Calculated properties

1. hydroxylated m-ZrO₂(001) with 7.5 bridging OH per nm², reaction O-TiCl3* + H2O → O-TiCl2(OH)* + HCl (co-reactant's ligand exchange; following O-H* + TiCl4 → O-TiCl3* + HCl; the grafted Ti is bonded to two O and one OH of the surface), 1.07 nm² supercell: RPBE//r²SCAN+rVV10 (remark: r2SCAN+rVV10 missed its lab check on barriers; a lower path may exist; the barrier may be largely the molecule's release from another site) activation barrier (largest rise from a minimum to a saddle) 1.34 eV, transition-state energy (relative to the separated reactants) 0.85 eV, reverse barrier (largest rise from a minimum to a saddle) 0.32 eV
2. reaction Ru(Me-amd)2(CO)2(g) + 5 O2(g) → Ru(s) + 6 CO2(g) + 4 HCN(g) + 7 H2(g), Me-amd: N,N'-dimethylacetamidinate: rev-vdW-DF2 (remark: this method missed its lab check, putting depositions too far uphill) electronic reaction energy -12.66 eV, reaction free energy with each gas at 1 bar (200 °C) -20.97 eV, reaction free energy with each gas at 1 bar (300 °C) -22.37 eV, reaction free energy with each gas at 1 bar (400 °C) -23.79 eV
3. Ta2AlC (P63/mmc), Cl migration by the interstitial mechanism, in the fastest direction, within the (001) plane: r²SCAN+rVV10 + harmonic transition-state theory on rescaled r²SCAN geometries and vibrations (remark: not checked against measurements) log10 of the diffusivity in m²/s (100 °C) -38.7, log10 of the diffusivity in m²/s (400 °C) -24.0, log10 of the diffusivity in m²/s (800 °C) -17.3, activation energy of diffusion (Arrhenius slope at 400 °C) 2.43 eV, log10 of the diffusion prefactor D0 in m²/s (400 °C) -5.9
4. C (carbon) (Fd3̄m), Be-vacancy complex (BeC–VC), charge +1, spin 1/2, about Cs symmetry, nucleus: C with 3 C at 1.50 to 1.51 Å and 1 Be at 2.03 Å, with the most spin: r²SCAN on HSE06 geometries (remark: may not be the lowest state of this charge) net spin on the atom (in its Voronoi cell) 0.263 electrons
5. cleavage of the Ge–Si bond by aqueous OH⁻ in the GeH₂(SiH₃)-SiH₃ cluster model of SiGe, explicit solvation by 2 extra waters, 1 molar etchant, direct channel, not via an adduct: r²SCAN-D4/SMD//B3LYP-D4 (remark: this method missed its lab check) Gibbs energy of the reactant complex relative to the separated reactants (25 °C) 27.2 kJ/mol, Gibbs energy of the first transition state relative to the separated reactants (Ge-O forms and Ge-Si breaks, 25 °C) 103.3 kJ/mol, Gibbs energy of the intermediate relative to the separated reactants (with the bond broken and a new group on the center, 25 °C) 96.0 kJ/mol, Gibbs energy of the second transition state relative to the separated reactants (H transfer, 25 °C) 92.6 kJ/mol, Gibbs energy of the product complex relative to the separated reactants (25 °C) 28.0 kJ/mol
6. gaseous MnCp(CO)(NH3), name: ammine(carbonyl)(cyclopentadienyl)manganese: B2GP-PLYP-D3(BJ)//ωB97X-D3(BJ) (remark: not checked against measurements; spin-contaminated) anion vertical detachment energy (the anion is in loosely held pieces) 0.99 eV
7. wurtzite aluminum nitride, O–Zn defect pair (ON–ZnAl), charge +1, spin 1/2, about Cs symmetry, nucleus: N with 4 Al at 1.88 to 1.90 Å, 2.96 Å from the atom with the most spin: PBEsol on HSE06 geometries isotropic ¹⁴N hyperfine coupling a 1.18 MHz, axial ¹⁴N hyperfine coupling b (A∥ = a + 2b) 2.29 MHz, quadrupole coupling eQVzz/h of ¹⁴N 0.28 MHz, net spin on the atom (in its Voronoi cell) 0.043 electrons
8. luzonite Ga₀.₇₅Al₀.₂₅As (P4̄3m), In replacing Ga (InGa), ordered phase of the alloy: DD-RSH-CAM distance from the In atom to its nearest neighbour, As (charge 0) 2.58 Å, displacement of the In atom from the lattice site (charge 0) 0.00 Å
9. hydroxylated monoclinic HfO₂(1̄11) surface (2.3 terminal OH/nm², 2.3 bridging OH/nm²), C atom (bonded to 3 H and C; one of 8 alike) of intact adsorbed Hf(OiPr)4, coverage 0.57 × 10¹⁴ cm⁻²: PBEsol ΔSCF on r²SCAN+rVV10 geometries (remark: not checked against measurements) core-level C 1s binding-energy shift (relative to C bonded to 3 H and C in gaseous Hf(OiPr)4) -0.70 eV
10. gas-phase ion-pair formation e⁻ + Mg(NEtMe)2 → Mg(NEtMe)⁻ + NEtMe⁺ (rearranged) + e⁻: B2GP-PLYP-D3(BJ)//ωB97X-D3(BJ) (remark: not checked against measurements) thermochemical threshold energy at 0 K 7.11 eV
11. reaction SiHCl₃* → SiHCl₂* + Cl* on Si-terminated TaSi₂(101̄2) precovered with 7.9 CH₃ per nm², surface cell area 1.53 nm²: RPBE//rev-vdW-DF2 (remark: the surface itself rearranges; the layer rearranges into a higher form than its reference, and a lower one may exist; an adsorbed state may be short-lived; the layer has a lower arrangement that the search missed; the barrier may be too high, as the path starts above the reactants' lowest state; the barrier may be too low, as DFT didn't follow the whole path) reverse activation barrier from the separately adsorbed products 1.07 eV
12. amorphous indium zinc oxide with an atomic In:Zn ratio of 1:2, Zn atom (bonded to 4 O at 1.94 to 2.15 Å), pristine, quenched model 4: HSE06 on r²SCAN geometries (remark: such values missed their lab check; a learned potential made the glass) quadrupole coupling C_Q of ⁶⁷Zn -27.3 MHz
13. acid hydrolysis of the Ga–P bond in the GaP cluster model Ga(OH)₂(H₂O)-PH₂ by aqueous H₃O⁺, reactants plus 4 explicit H2O, etchant conc. 1 M, hydrolysis route: ωB97M-V/C-PCM//B3LYP-D4 (remark: this method missed its lab check; includes the metal's uptake of water; the metal may hold too few waters) Gibbs energy of the intermediate relative to the separated reactants (with the bond whole and no new group other than water on the metal, 25 °C) -15.4 kJ/mol
14. RuAl (ruthenium aluminide) (Pm3̄m), In replacing Ru (InRu), chemical-potential range limited by precipitation of the pure elements or by vacancies forming spontaneously, without other compounds as competing phases: PBEsol on r²SCAN geometries (remark: not checked against measurements) solution energy (Ru-rich, In from bulk In) 1.07 eV, solution energy (Al-rich, In from bulk In) -0.18 eV
15. the reaction IrF6* + H* → IrF5* + HF* on Ir(211) precovered with 5.5 H per nm², 1.09 nm² cell: RPBE//rev-vdW-DF2 (remark: only an estimate, as no saddle converged) activation barrier from the separately adsorbed reactants 0.99 eV
16. bare GaN(10-10), ordered monolayer of the phosphonic acid C8H19O3P (R-PO(OH)2 → RPO3H* + H*, R = octyl, H* on a surface anion), 4.06 molecules per nm², 2 per cell: r²SCAN+rVV10 on rev-vdW-DF2 geometries (remark: this kind of calculation missed its lab check; such changes were mostly too negative; protons moved, so the layer isn't quite the equation's product) change in work function on coating (the step in the vacuum level, with no band bending) 0.55 eV
17. amorphous In-Ga-Zn oxide (In:Ga:Zn = 1:1:2), O atom (bonded to 2 In, 1 Ga and 1 Zn; 2.87 Å from the defect) at an O vacancy with one H 2.1 Å away (charge -1; as H on metal; the missing O was bonded to 1 Ga and 3 Zn; the metals nearest to the vacant site are Ga at 1.5 Å, Zn at 1.7 Å, Zn at 1.8 Å, Zn at 2.0 Å and Zn at 3.3 Å): r2SCAN (remark: not checked against measurements; a learned potential made the glass; it may ionize in a larger cell; metals trap two of the electrons, and in HSE06 such forms are almost never as stable as charge +1; without the cell's charged background, about 0.2 eV higher per unit of positive charge; with the core hole its sign may differ) initial-state O 1s binding-energy shift (relative to its element's mean in the defect-free film) -0.07 eV, initial-state O 1s binding-energy shift (relative to the same atom without the defect) -0.12 eV
18. (110) surface of silicon with every outermost atom terminated by a single hydrogen atom, etch step F2(g) → F (on the site's neighbour Si) + F (on the site's own Si), with the surface's Si-Si parted (the first reaction of F2 near the Si-Si back bond of (*Si)(*SiH)SiF2; once the site has reacted with 1 HF), 1.25 nm² surface cell: HSE06-D3(BJ)//r²SCAN+rVV10 with a ωB97M-V cluster correction (remark: not checked against measurements) reaction energy (from the separated reactants to the product) -7.67 eV
19. V_O near the a-SiO₂/β-Ga₂O₃(2̄01) interface, 1.7 Å into β-Ga₂O₃ from interface 1, site bonded to 3 Ga: HSE06 (remark: one site in one model) net spin moment (charge state 0) 0.00 μB, shortest distance across the vacancy, Ga-Ga (charge state 0) 2.68 Å
20. sapphire (alumina), La–La defect pair (LaAl–LaAl), global-minimum configuration found for each charge state: DD-r²SCAN (remark: the supercell may bias an open shell's anisotropy; not checked against measurements) lowest principal value of the elastic dipole (positive if it expands the crystal) (charge +1, Fermi level at the valence band top) 47.1 eV, middle principal value of the elastic dipole (positive if it expands the crystal) (charge +1, Fermi level at the valence band top) 64.1 eV, highest principal value of the elastic dipole (positive if it expands the crystal) (charge +1, Fermi level at the valence band top) 73.4 eV
21. amorphous SiO2 with 1.4 free OH per nm², etch step (*O)2SiF2 + HF(g) → (*O)SiF3 + *OH (HF breaking the Si-O back bond, with a neighbouring group of the surface as the proton's relay; once the site has reacted with 1 HF), at the Si that starts bonded to F at 1.58, F at 1.58, O at 1.59 and O at 1.60 Å, whose 1.60 Å bond breaks, 1.45 nm² cell: rev-vdW-DF2//r²SCAN+rVV10 (remark: r2SCAN+rVV10 missed its lab check on barriers; in some methods the barrier is that of a needless saddle; one patch of a glass that a learned potential made; one site of one small amorphous model; other bonds change too; the surface is metastable, as it has a lower form) activation barrier (from the adsorbed state) 1.31 eV, overall barrier (largest rise from any state to a later one) 1.31 eV
22. the reaction MoCl5* → MoCl4* + Cl* on Si-terminated tetragonal MoSi2(112) precovered with 6.5 CH3 per nm², 1.24 nm² cell: optB88-vdW//rev-vdW-DF2 (remark: the same calculation in rev-vdW-DF2 missed its lab check on clean surfaces' barriers; the layer has a lower arrangement that the search missed; the surface itself rearranges; may include a further rebuilding of the surface; any barrier to entering the layer is left out) energy of the transition state relative to the gas-phase reactant -0.95 eV
23. C_O near the a-SiO₂/a-InGaZnO₄ interface, within non-crystalline InGaZnO₄, 1.7 Å from interface no. 1: r2SCAN (remark: one site in one model; a metastable level in HSE06; the glass itself may hold the carrier; includes a wider rearrangement of the stack; an unsure charge correction; the same calculation in HSE06 missed its lab check) transition level above valence band of amorphous InGaZnO4 (+5/+4) 0.36 eV
24. amorphous InGaZnO4 (cooled at 270 K/ps), O atom (bonded to 4 Zn; 2.61 Å from the defect) at an O vacancy with one H 4.0 Å away (charge -1; as H on metal; the missing O was bonded to 2 In and 1 Ga; the metals nearest to the vacant site are Zn at 1.7 Å, In at 2.0 Å, In at 2.5 Å, Zn at 3.0 Å and Ga at 3.5 Å): r2SCAN (remark: not checked against measurements; a learned potential made the glass; it may ionize in a larger cell; metals trap two of the electrons, and in HSE06 such forms are almost never as stable as charge +1; without the cell's charged background, about 0.2 eV higher per unit of positive charge; with the core hole its sign may differ) initial-state O 1s binding-energy shift (relative to its element's mean in the defect-free film) 0.25 eV, initial-state O 1s binding-energy shift (relative to the same atom without the defect) 0.40 eV
25. amorphous gallium zinc oxide with an atomic Ga:Zn ratio of 2:1, interstitial H (charge 0; as H on metal; nearest metals Zn at 1.7 Å, Zn at 1.8 Å, Zn at 2.1 Å, Ga at 3.3 Å and Ga at 3.5 Å): HSE06 (remark: not checked against measurements; a learned potential made the glass) energy relative to the mean of the two neighbouring charge states (positive if this form is never stable, counting only the hydride at -1) 2.45 eV
26. amorphous In-Zn oxide (In:Zn = 2:1), O atom (neighbours In at 2.14 Å (which has 5 O), In at 2.17 Å (6 O), In at 2.19 Å (5 O), In at 2.25 Å (5 O); 2.91 Å from the defect) at an O vacancy (charge +2; the missing O was bonded to 2 In and 2 Zn; nearest metals Zn at 2.0 Å, In at 2.2 Å, Zn at 2.3 Å, In at 2.4 Å and In at 3.6 Å), 1 eV broadening, energy scale calibrated to ZnO's measured peak: r²SCAN with a full core hole (remark: such values missed their lab check; a learned potential made the glass; includes a lasting rearrangement of the glass) onset of the O K-edge absorption (where the cross-section reaches 0.25 Mb) 531.62 eV, centroid of the O K-edge absorption (over 528 to 548 eV) 538.28 eV, peak energy of the O K-edge absorption (1st of 4 peaks) 532.9 eV, peak energy of the O K-edge absorption (2nd of 4 peaks) 536.5 eV, peak energy of the O K-edge absorption (3rd of 4 peaks) 540.3 eV, peak energy of the O K-edge absorption (4th of 4 peaks) 544.2 eV
27. gaseous AlF3(CO), name: carbonyltrifluoroaluminium: binary-encounter-Bethe (BEB) theory on G0W0 levels//ωB97X-D3(BJ) (remark: not checked against measurements) electron-impact ionization rate coefficient (Maxwellian electrons, kT = 2 eV) 2e-17 m³/s, electron-impact ionization rate coefficient (Maxwellian electrons, kT = 3 eV) 3.6e-16 m³/s, electron-impact ionization rate coefficient (Maxwellian electrons, kT = 5 eV) 4.3e-15 m³/s, electron-impact ionization rate coefficient (Maxwellian electrons, kT = 10 eV) 3.5e-14 m³/s
28. amorphous indium gallium oxide with an atomic In:Ga ratio of 2:1, O atom (bonded to 2 In and 2 Ga; 3.95 Å from the defect) at an O vacancy (charge 0; the missing O was bonded to 1 In and 2 Ga; nearest metals Ga at 1.5 Å, In at 2.1 Å, Ga at 2.1 Å, In at 3.0 Å and In at 3.5 Å): r2SCAN (remark: such values missed their lab check; a learned potential made the glass) quadrupole coupling C_Q of ¹⁷O -2.36 MHz, field-gradient asymmetry η 0.61
29. FeCl₂(101̄4) surface, reaction Fe* + 2 Cl* + pyridine(g) → Fe vacancy + FeCl2(py)(g) (py = pyridine) at a top Fe atom (originally bonded to 5 Cl), 1.50 nm² surface cell: rev-vdW-DF2//r²SCAN+rVV10 (remark: not checked against measurements; includes a rearrangement of the surface; its electronic state is in doubt; the vacancy's form may be peculiar to r2SCAN+rVV10) overall reaction energy per atom removed 0.17 eV
30. initially bare TiN(100), then modified (added O: 8.4 per nm²), recoil ejection of O from the surface, kick along the outward normal to the O atom, which has 2 O-Ti bonds to the surface and is outermost, 0.71 nm² cell at 0 K: PBEsol on r²SCAN geometries (remark: not checked against measurements) frozen-atom removal energy (to take neutral O far away with every atom frozen) 9.04 eV
31. bilayer of MoSSe (Se-Mo-S from the bottom) on MoSSe (S-Mo-Se from the bottom) with its upper layer shifted 5/12 of the cell's long diagonal from AbA AbA stacking, under a vertical pressure of 4 GPa, sites lettered from the bottom, anions in capitals, AbA BcB is at 1/3: r²SCAN+rVV10 (remark: not checked against measurements) energy (enthalpy) relative to AbA BcB stacking 19.62 meV per unit cell, interlayer spacing between the facing atomic planes 2.998 Å, electrostatic potential step (vacuum above minus below) -50.3 mV
32. H loss from adsorbed HCHO to give HCO* and H* on Rh(111) after preadsorption of 1.9 C5H5 per nm², surface cell area 1.57 nm²: harmonic transition-state theory on optB88-vdW//rev-vdW-DF2 (remark: the same calculation in rev-vdW-DF2 missed its lab check on clean surfaces' barriers; any barrier to entering the layer is left out) log10 of the reaction probability per collision from the gas (300 °C, if the layer doesn't block it) 0.0